Simulation summary

ωB97M-V/SMD//B3LYP-D4 run on the aqueous oxidation of the In-As bond of In(OH)2(H2O)-AsH2 (a cluster model of InAs) by H2O2 with H3O⁺, 3 further explicit waters, etchant at 1 mol/L, its parts already together, multistep oxidation (remark: this method missed its lab check; the vibrations don't confirm a saddle; includes the metal's uptake of water; the metal may hold too few waters) finished: Gibbs energy of the fourth transition state relative to the separated reactants (In-As breaks, 25 °C) = -310.0 kJ/mol
ωB97M-V//ωB97X-D3(BJ) run on dissociative electron attachment to gas-phase AlHF2 yielding F⁻ and AlHF (remark: not checked against measurements) finished: thermochemical threshold energy at 0 K = 3.45 eV
r2SCAN+rVV10 with HSE06 band edges run on alpha-tin monoxide (P4/nmm, tetragonal), Zn interstitial (remark: a further charge may be stable; a lower state may be missing; this method missed its lab check) finished: highest stable charge = 2 e, lowest stable charge = 0.00 e
transition-state theory on RPBE with PBEsol's prefactor run on single ruthenium adatom on Cu(100) whose surface layer is a quarter Mo (remark: not checked against measurements; the program warned about an electronic state; the added element's arrangement is assumed) finished: rate per path of hopping in the easiest direction (25 °C) = 2.3e-07 s⁻¹, rate per path of hopping in the easiest direction (100 °C) = 0.0019 s⁻¹, rate per path of hopping in the easiest direction (250 °C) = 58 s⁻¹, rate per path of hopping in the easiest direction (400 °C) = 18000 s⁻¹
HSE run on diamond cubic Si (Fd-3m), Pd on Si's site, charge -1, spin 1/2, about C1 symmetry, nucleus: Si with 4 Si at 2.34 to 2.36 Å, 3.88 Å from the atom with the most spin (remark: not the lowest state that a search found; the ground state is unsure; rough, as it's sensitive to the k-mesh; the isotropic part lacks core polarization) finished: principal ²⁹Si hyperfine value (smallest in size) = -23.0 MHz, principal ²⁹Si hyperfine value (middle in size) = -24.8 MHz, principal ²⁹Si hyperfine value (largest in size) = -35.5 MHz
r2SCAN-D4//ωB97X-D3(BJ) run on reaction MnCl(CO)5(g) + e⁻ → MnCl(CO)4⁻(g) + CO⁺(g) + e⁻ (remark: not checked against measurements) finished: thermochemical threshold energy at 0 K = 12.51 eV
LAK on r2SCAN geometries run on low-density a-InGaZnO4 (ρ = 5.24 g/cm³), Zn atom (bonded to 4 O; 3.40 Å from the defect) (the higher in coupling of 2 such) at interstitial H (charge -1; as a hydroxyl; nearest metals Zn at 2.4 Å, Zn at 2.4 Å, Ga at 2.7 Å, In at 3.0 Å and Zn at 3.4 Å) (remark: such values missed their lab check; a learned potential made the glass; metals trap two of the electrons, and in HSE06 such forms are almost never as stable as charge +1; includes a lasting rearrangement of the glass) finished: quadrupole coupling C_Q of ⁶⁷Zn = 22.4 MHz
scalar-relativistic Hartree-Fock run on an isolated pair of neutral He and Cs atoms, lowest electronic state found, classical scattering by the repulsive part of the potential, by centre-of-mass energy (remark: not checked against measurements) finished: momentum-transfer cross section (at 100 eV) = 2.10 Å², momentum-transfer cross section (at 300 eV) = 1.02 Å², momentum-transfer cross section (at 1000 eV) = 0.395 Å², momentum-transfer cross section (at 3000 eV) = 0.146 Å²
HSE06 (partly with r2SCAN force constants) + T-matrix and Boltzmann transport run on zinc-blende Ge0.5Si0.5, substitutional Fe impurity at the Ge site, ordered structure, neutral charge state, defect concentration 1×10²⁰ cm⁻³ (remark: the same calculation in r2SCAN missed its lab check; from a small supercell, whose images affect the defect strongly; the real, disordered material conducts heat much less well) finished: lattice thermal conductivity at 300 K (with only the defect's mass change) = 122 W/(m K), lattice thermal conductivity at 300 K (with only the defect's force-constant change) = 81.8 W/(m K)
r²SCAN run on amorphous oxide with a metal composition of In:Ga:Zn = 4:1:1, In atom (bonded to 6 O; 3.61 Å from the defect) at an O vacancy holding two H (charge +2; as one H on metal and a hydroxyl; the missing O was bonded to 4 In; nearest metals In at 2.1 Å, In at 2.2 Å, In at 2.3 Å, In at 2.7 Å and In at 3.6 Å) (remark: not checked against measurements; a learned potential made the glass; includes a lasting rearrangement of the glass; without the cell's charged background, about 0.2 eV higher per unit of positive charge; with the core hole its sign may differ) finished: initial-state In 1s binding-energy shift (relative to its element's mean in the defect-free film) = -0.04 eV, initial-state In 1s binding-energy shift (relative to the same atom without the defect) = 0.10 eV
ωB97M-V//ωB97X-D3(BJ) run on gaseous AlMe2(SH), name: dimethyl(sulfanyl)aluminium finished: S 3p share of the orbital emptied by vertical ionization = 92 %, Al 3p share of the orbital emptied by vertical ionization = 6 %, root-mean-square radius of the orbital emptied by vertical ionization = 1.4 Å
r2SCAN+rVV10 run on hydroxylated m-HfO2(-111) (2.3 terminal OH and 2.3 μ-OH per nm²), gain peak (mostly the antisymmetric deformation of CH3 bonded to O) in the infrared difference spectrum (after less before, reacting groups only, field normal to the surface, 20 cm-1 line width) of the step O-H* + Hf(OMe)4 → O-Hf(OMe)3* + MeOH, in-plane cell area of 1.3 nm² (remark: such values missed their lab check in r2SCAN+rVV10; the product may have lower forms) finished: harmonic wavenumber = 1498 cm-1
B2GP-PLYP-D3(BJ)//ωB97X-D3(BJ) run on gas-phase ion-pair formation e⁻ + SnH2(OMe2) → SnH(OMe2)⁺ + H⁻ + e⁻ (remark: not checked against measurements) finished: thermochemical threshold energy at 0 K = 8.04 eV
r2SCAN ΔSCF on r2SCAN+rVV10 geometries run on bare C54-TiSi2(001), N atom (in C2H6N; bonded to 2 C, and to Si of the surface) of reacted Sn(NMe2)4 (split into C2H6NSn (on Si and Ti), 2 × C2H6N (on Ti) and C2H6N (on Si)), coverage 0.64 per nm² (remark: its lab check passed, but had no case like this; the thin slab distorts; the surface is metastable, as it has a lower form; other products may be lower) finished: core-level N 1s binding energy (from the Fermi level, calibrated to one measured line) = 398.51 eV
r2SCAN + T-matrix and Boltzmann transport run on wurtzite gallium nitride (P63mc, hexagonal), substitutional Ag impurity at the Ga site, -2 charge state, excluding phonon scattering by free carriers, isotropic average (remark: this method missed its lab check on dopants that give free carriers; the defect's scattering is probably a little low) finished: threshold defect concentration (lowering the lattice thermal conductivity at 300 K by 10%) = 2.7e+18 cm⁻³, threshold defect concentration (lowering the lattice thermal conductivity at 300 K by 50%) = 5e+19 cm⁻³
HSE06 on r2SCAN+rVV10 geometries run on antipolar orthorhombic (Pbca) Hf0.5Zr0.5O2 with V on 12.5% of the cation sites and N on 6.25% of the anion sites, stress-free, one quasi-random Hf14Zr14V4O60N4 cell (remark: not checked against measurements) finished: highest filled level relative to the polar Pca21 phase's (aligned at the anions) = -0.13 eV, lowest empty level relative to the polar Pca21 phase's (aligned at the anions) = -0.15 eV
r2SCAN-D4//PBE0-D3(BJ) run on gas-phase reaction InBr3(AsH3) → InBr3 + AsH3 (remark: this method missed its lab check) finished: bond dissociation enthalpy at 298 K = 49.1 kJ/mol
HSE06 (partly with r2SCAN force constants) + T-matrix and Boltzmann transport run on beta-gallium oxide, substitutional As impurity at the O site, threefold-coordinated O site with two tetrahedral Ga neighbors, +1 charge state, free-carrier scattering neglected, directionally averaged (remark: the same calculation in r2SCAN missed its lab check on dopants that give free carriers; the defect's scattering is probably a little low) finished: lattice thermal conductivity at 300 K (1e17 defects/cm³) = 16.2 W/(m K), lattice thermal conductivity at 300 K (1e18 defects/cm³) = 16.2 W/(m K), lattice thermal conductivity at 300 K (1e19 defects/cm³) = 15.6 W/(m K), lattice thermal conductivity at 300 K (1e20 defects/cm³) = 12.5 W/(m K), lattice thermal conductivity at 300 K (1e21 defects/cm³) = 6.92 W/(m K)
transition-state theory on r2SCAN+rVV10 run on adsorbate-free Si(001)-(2×1) strained biaxially by −3.0% in the surface plane, reaction Ga (second layer) + Si (top layer) → Ga (top layer) + Si (second layer) (direct exchange between the top two layers; the two bonded atoms swap places directly, with no adatom or vacancy to help), A = 2.22 nm² per surface cell (remark: not checked against measurements) finished: log10 of the rate constant of crossing the barrier in s⁻¹ (from an intermediate, 400 °C) = 6.0, log10 of the rate constant of crossing the barrier in s⁻¹ (from an intermediate, 600 °C) = 7.7, log10 of the rate constant of crossing the barrier in s⁻¹ (from an intermediate, 800 °C) = 8.8, log10 of the rate constant of crossing the barrier in s⁻¹ (from an intermediate, 1000 °C) = 9.5
r2SCAN-D4//ωB97X-D3(BJ) run on gas-phase dissociation AlMe(OH)2 → Al(OH)2 + CH3 (remark: not checked against measurements) finished: bond dissociation energy at 0 K = 3.29 eV
r²SCAN run on amorphous ternary oxide containing indium and zinc in a mole ratio of 1 to 5, Zn atom (neighbours O at 1.86, 1.90 and 1.95 Å; nearest metal Zn at 2.68 Å; 2.42 Å from the defect) at an O vacancy (charge +1; the missing O was bonded to 1 In and 3 Zn; nearest metals Zn at 2.0 Å, In at 2.0 Å, Zn at 2.3 Å, Zn at 2.4 Å and Zn at 3.6 Å) (remark: not checked against measurements; a learned potential made the glass; the isotropic part lacks core polarization; this form is never the stable one in HSE06) finished: isotropic ⁶⁷Zn hyperfine coupling = 10.6 MHz, principal ⁶⁷Zn hyperfine value (smallest in size) = 7.2 MHz, principal ⁶⁷Zn hyperfine value (middle in size) = 9.1 MHz, principal ⁶⁷Zn hyperfine value (largest in size) = 15.5 MHz
ωB97M(2)//PBE0-D3(BJ) run on gas-phase reaction SiH3(CH2tBu) → SiH2 + neopentane (remark: the same calculation in ωB97M-V missed its lab check) finished: activation enthalpy at 298 K (one step) = 292.5 kJ/mol
r²SCAN run on amorphous oxide with a metal composition of In:Ga:Zn = 4:2:3, O atom (bonded to 1 In and 2 Ga; 3.50 Å from the defect) at an O vacancy holding two H (charge +2; as one H on metal and a hydroxyl; the missing O was bonded to 2 In and 2 Ga; nearest metals Ga at 1.8 Å, Ga at 2.2 Å, In at 2.4 Å, In at 2.5 Å and Zn at 3.5 Å) (remark: such values missed their lab check; a learned potential made the glass; the sign means little, as η is near 1) finished: quadrupole coupling C_Q of ¹⁷O = 4.24 MHz, field-gradient asymmetry η = 0.97
optB88-vdW//rev-vdW-DF2 run on the reaction Ta(CH3O)5* → Ta(CH3O)4* + CH3O* on Si-terminated TaSi2(10-12) (remark: this method puts whole depositions too far uphill) finished: reaction energy (each species adsorbed separately) = -0.80 eV